Computed values

[DFT-r2SCAN] D03-ordered CoFe3: mean linear thermal expansion at 300 K = 10.3 ppm/K, mean linear thermal expansion from 300 to 1000 K = 11.4 ppm/K, fully quasi harmonic thermal expansion at 300 K = 10.9 ppm/K, electrons part of thermal expansion = 0.2 ppm/K, mean Gruneisen parameter at 300 K = 1.80, thermal pressure at 300 K = 5.9 MPa/K
[DFT-r2SCAN] CuCaP (P6_3/mmc, No. 194): mean linear thermal expansion at 300 K = 13.3 ppm/K, mean linear thermal expansion from 300 to 1000 K = 14.1 ppm/K, fully quasi harmonic thermal expansion at 300 K = 14.1 ppm/K, mean Gruneisen parameter at 300 K = 1.44, thermal pressure at 300 K = 3.0 MPa/K, zero point swelling = 0.62 % of volume